Calculated properties

RbLiSnBrCl5 [P1] was studied in r2SCAN50 (remark: doubtful: it includes the strain energy of another functional's geometry), where its mixing enthalpy with respect to P312 RbLiSnCl6 and P312 RbLiSnBr6 equals -0.268 meV atom⁻¹.